Calculated properties

CH₃OH* → CH₃* + OH* on the Mo(321) surface with 1.2 PhEt nm⁻² preadsorbed, 1.67 nm² cell, PhEt: ethylbenzene
functional: harmonic transition-state theory on r2SCAN+rVV10//rev-vdW-DF2
remark: the same calculation in rev-vdW-DF2 missed its lab check on clean surfaces' barriers
log10 k_fwd (s⁻¹) at 200 °C: 5.3
log10 k_fwd (s⁻¹) at 300 °C: 6.6
log10 k_fwd (s⁻¹) at 400 °C: 7.5
log10 kb (s⁻¹ per site, unit coverages) at 300 °C: -17.6

α-cristobalite SiO₂(101) with 4.9 Q³ silanols/nm², C atom (in C2H6GaO3; bonded to 3 H and Ga) of the adsorbed product of the step O-GaMe2* + O3 → O-GaMe(OOOMe)* (earlier: GaMe3 binds at O-H and loses Me as CH4), coverage 0.61 per nm²
functional: r2SCAN+rVV10
remark: the product may have lower forms
d_C-H: 1.09 Å
d_C-Ga: 1.92 Å
vertical position with respect to the top non-H surface atom prior to adsorption: 2.3 Å

orthorhombic hafnium oxide (HfO₂) [Pca2₁], (Oᵢ–Ti_Hf) defect complex, charge 0, at a 3-fold site of O, C1 symmetry, local vibrational mode: the only one, mainly a stretch of O-O
functional: HSE06 at r2SCAN's lattice
remark: its lab check passed, but had no case like this; the structure may be metastable in r2SCAN
harmonic frequency ω: 1050 cm-1

zinc-blende GaP [F-43m], Hf on Ga's site, charge 0, spin 1/2, about D2 symmetry, nucleus: Ga with 4 P at 2.35 to 2.36 Å, 7.74 Å from the atom with the most spin, mean of 4 alike
functional: DFT-HSE06
∫(ρ↑ − ρ↓) dV over the atom's Voronoi cell: 0.002 electrons